Simulation summary

Compound & Symmetry & Case & Method & Result \\
\hline
monoclinic HfO₂ & - & In_Hf–N_O complex, net charge +1, electron spin 1/2, host O site with 3 bonds to Hf averaging 2.08 Å, symmetry close to C1 & PBEsol on HSE06 geometries & total spin population on the Hf atoms 0.02 electrons; total spin population on the In atoms 0.00 electrons; total spin population on the N atoms 0.70 electrons; total spin population on the O atoms 0.28 electrons \\
ordered Hf₀.₅Zr₀.₅O₂ & #7 & N_O–W_Hf complex, polar orthorhombic phase, Hf and Zr in alternate (001) planes, charge -1, spin 1, on the O site with 2 Hf and 2 Zr at a mean 2.19 Å, about C1 symmetry & HSE06 & total spin population on the Hf atoms 0.03 electrons; total spin population on the N atoms 0.07 electrons; total spin population on the O atoms 0.33 electrons; total spin population on the W atoms 1.50 electrons; total spin population on the Zr atoms 0.07 electrons \\